Calculated properties

compound; symmetry; system; theory; enthalpy of formation [eV per atom]
ZrOTe; No. 198; -; DFT (LDA); -2.22
Bi2GaSbS6; -; 2D sheet; DFT-PBEsol; -0.36
BaCaHf2O6; No. 121; -; DFT-PBE; -3.29
CsScBrCl2; P4/mmm; -; DFT-PBEsol; -1.92